HSE06-D3(BJ) on r2SCAN+rVV10 geometries gives H2/h-BN (single molecule, free-standing monolayer, vacancy of one N and its three neighbours, 6 rim atoms replaced by O) (at the transition state for passing through) a calculated E_gap(Γ) for a sheet supercell of 68 atoms of 5.86 eV.